Simulation summary

La₅SbSe₄ (Immm, no. 71) / r²SCAN+rVV10 / interband ε2 (3 eV): 3.9 / interband ε2 (5 eV): 7.0
Ca₂Cu₄GeSn₃ (P4̄m2, no. 115) / r²SCAN / states at the Fermi level: 0.36 per eV per atom